Formula, System, Method, Remark, Result
reaction C2H6* → 2 CH3* on Si-terminated ZrSi2(021) (axes c < a < b), -, r²SCAN+rVV10//rev-vdW-DF2, the same calculation in rev-vdW-DF2 missed its lab check, "energy barrier for the surface reaction from the adsorbed initial state 2.07 eV; E_a,app (from the gas-phase reactant) 1.86 eV"
C2H2 adsorbed on Si-terminated TiSi(210) (axes b < c < a), -, detailed balance with unit sticking on optB88-vdW//rev-vdW-DF2, the same calculation in rev-vdW-DF2 missed its lab check on binding energies, log10 of the thermal desorption rate constant k_des in s⁻¹ at 200 °C -8.4; log10 of the thermal desorption rate constant k_des in s⁻¹ at 300 °C -4.0; log10 of the thermal desorption rate constant k_des in s⁻¹ at 400 °C -0.8
"1,3-CHD_ads → cyclo[CH2CHCHCHCHCH]_ads + H_ads on the (111) facet of Ni", "chd: 1,3-cyclohexadiene", r²SCAN+rVV10//rev-vdW-DF2, not checked against measurements, energy of reaction with all species adsorbed separately -0.64 eV
reactant complex of the gas-phase ligand exchange MoH2Cp2 + AlI3 → MoHCp2I + AlHI2, singlet spin state, ωB97X-D3(BJ), -, Mo–H separation for the bond that undergoes scission in the reaction 1.66 Å; Mayer bond order of the Mo–H bond broken in the reaction 0.67; Al–I separation for the bond that undergoes scission in the reaction 2.53 Å; Mayer bond order of the Al–I bond broken in the reaction 1.05; Mo–I separation for the bond created by the reaction 4.35 Å; Mo-I Mayer bond order (bond formed by the reaction) 0.04